Q: What does SCAN+rVV10 give for TiV4Cr [C2/m]?
A: The DOS near EF (about ±0.2 eV) is 1.499 states/eV per atom.

Task: estimate the TASK result for a thin film exposing the (101) face of In₃Sr₂Ba (slab thickness ca. 8 Å, Miller indices {310} in the underlying cubic lattice, Tl substitution at the outermost In positions).
Answer: DOS near EF (about ±0.2 eV) 0.566 states/eV per atom

Task: estimate the MS1 result for PbTe₂ [I4/mcm].
Answer: DOS near EF (about ±0.2 eV) 0.101 states/eV per atom

Task: estimate the GGA-PBEsol result for ε-SnCu₃ [Pmmn].
Answer: DOS near EF (about ±0.2 eV) 0.266 states/eV per atom

Q: What does r²SCAN give for the (100) surface of Ni₂PtW [I4̄m2] (slab thickness = 3.6 Å)?
A: The DOS near EF (about ±0.2 eV) is 0.789 states/eV per atom.

Q: What does WC give for a (110) film of Y3Zn2Ga (about 8 Å thick, with Sn for the outermost Ga)?
A: The DOS near EF (about ±0.2 eV) is 0.810 states/eV per atom.

Task: estimate the GGA-PBEsol result for the (101̄0) surface of Al₄NiRh₂Ir [R3̄m] (slab thickness = 3.6 Å).
Answer: DOS near EF (about ±0.2 eV) 0.355 states/eV per atom

Q: What does HSE give for the (100) surface of TiV2N [P4/nmm] (6.0 Å film)?
A: The DOS near EF (about ±0.2 eV) is 0.525 states/eV per atom.